Calculated properties

Calculations on Mo(i) in gallium mononitride (GaN) (charge +2, spin 1, about Cs symmetry, nucleus: Ga with 4 N at 1.91 to 1.99 Å, 3.87 Å from the atom with the most spin, mean of 2 alike) with DD-PBE0 on HSE06 geometries yield a ⁶⁹Ga quadrupolar coupling constant CQ of 19.6 MHz and a Voronoi spin population of the atom of 0.001 electrons.

With r2SCAN on HSE06 geometries, we obtain for K(Ga) in monoclinic gallium sesquioxide (charge +2, spin 2, on the Ga site with 4 O at a mean 1.84 Å, about C1 symmetry, nucleus: Ga with 6 O at 1.87 to 2.10 Å, 5.26 Å from the atom with the most spin) (remark: a lower, rearranged state exists; the ground state is unsure) a ⁶⁹Ga quadrupolar coupling constant CQ of -20.0 MHz and a Voronoi spin population of the atom of -0.008 electrons.